β-Si3N4 in P63/m, Ag on Si's site, net spin 2 μB at charge -1 and 1 μB at charge -2
functional: HISS + one-dimensional multiphonon theory with HSE06 coupling
remark: from an extrapolated curve; other routes probably dominate; such values missed their lab check badly, and real capture can be far faster
direct multiphonon hole capture cross-section at 300 K, charge state -2: 7.8e-19 cm²

diamond cubic elemental silicon, Mo_{i} defect, net spin 1 μB at charge +1 and 0 μB at charge 0
functional: r2SCAN + one-dimensional multiphonon theory with HSE06 coupling
remark: the carrier changes its orbital on the way; from an extrapolated curve; other routes probably dominate; such values missed their lab check badly, and real capture can be far faster
direct multiphonon hole capture cross-section at 300 K, charge state 0: 3.1e-15 cm²

monoclinic HfO2 in P21/c, Cr on Hf's site, net spin 1 μB at charge +1 and 2 μB at charge 0
functional: DD-r2SCAN + one-dimensional multiphonon theory with HSE06 coupling
remark: the host also self-traps holes; from an extrapolated curve; such values missed their lab check badly, and real capture can be far faster
direct multiphonon hole capture cross-section at 300 K, charge state 0: 1.2e-15 cm²

zinc-blende SiGe in F-43m, interstitial F, an ordered alloy, net spin 0 μB at charge +1 and 1 μB at charge 0
functional: r2SCAN + one-dimensional multiphonon theory with HSE06 coupling
remark: the same atoms are lower as another defect; one charge is never the lowest (negative U); such values missed their lab check badly, and real capture can be far faster
direct multiphonon hole capture cross-section at 300 K, charge state 0: 3.4e-16 cm²

4H-carborundum, C_{i} defect, net spin 2 μB at charge 0 and 1 μB at charge -1, in a metastable form at charge 0
functional: HISS + one-dimensional multiphonon theory with HSE06 coupling
remark: such values missed their lab check badly, and real capture can be far faster
direct nonradiative multiphonon electron capture cross section at T = 300 K, initial charge state 0: 1.2e-14 cm²

B4 zinc(II) oxide, V_{O}–V_{O}, net spin 1 μB at charge +1 and 0 μB at charge 0
functional: r2SCAN + one-dimensional multiphonon theory with HSE06 coupling
remark: one charge is never the lowest (negative U); the pair isn't bound at some charges; near or past the s-wave limit, so it only shows fast capture; such values missed their lab check badly, and real capture can be far faster
direct nonradiative multiphonon electron capture cross section at T = 300 K, initial charge state +1: 2.3e-13 cm²

α-quartz silicon dioxide in #154, H_{i}–F_{i}, net spin 1 μB at charge +1 and 0 μB at charge 0, in a metastable form at charge +1
functional: DD-r2SCAN + one-dimensional multiphonon theory with HSE06 coupling
remark: from an extrapolated curve; near or past the s-wave limit, so it only shows fast capture; such values missed their lab check badly, and real capture can be far faster
direct multiphonon hole capture cross-section at 300 K, charge state 0: 2.8e-14 cm²

beta-gallia, Pt_{Ga} defect, on the Ga site with 6 O neighbours at a mean 2.00 Å, net spin 1 μB at charge 0 and 0 μB at charge -1
functional: DD-r2SCAN + one-dimensional multiphonon theory with HSE06 coupling
remark: a lower electronic state was found; such values missed their lab check badly, and real capture can be far faster
direct nonradiative multiphonon electron capture cross section at T = 300 K, initial charge state 0: 1.7e-16 cm²